Calculated properties

compound & space group & method & result \\
\hline
tetragonal ordered Mg$_{0.2}$Hg$_{0.8}$O & I-4m2 & r2SCAN+rVV10 & volume 16 Å³/atom \\
orthorhombic TaRh$_6$In$_5$ & Cmmm & r2SCAN, from the Fermi surface & mean plasma frequency 3.85 eV \\
orthorhombic Gd$_4$Ni$_2$Si$_2$Bi & Pnma & r²SCAN & volume 22 Å³/atom \\
tetragonal Hf$_3$Si(110) slab & P4$_2$/n & r2SCAN+rVV10 & work function 3.6 eV \\
Mg4Rh7As6 & Im-3m & r²SCAN & bulk modulus 149 GPa \\
monoclinic NpTi$_2$O$_6$ & C2/m & r2SCAN+U & energy of formation -3.5 eV/atom \\
TlBi2O6 & P42/mnm & r²SCAN & net moment 0.0 μB/atom \\
rhombohedral Zr$_3$N$_2$(10-14) slab & R-3c & r²SCAN & surface energy 2.2 J/m2 \\